Calculated properties

compound & space group & functional & remark & mixing enthalpy with respect to Fm$\bar{3}$m YS and Fm$\bar{3}$m YSe [meV atom⁻¹] \\
\hline
orthorhombic Y$_{3}$Se$_{2}$S & Immm & DFT-PBE & doubtful: it includes the strain energy of another functional's geometry & -2.832 \\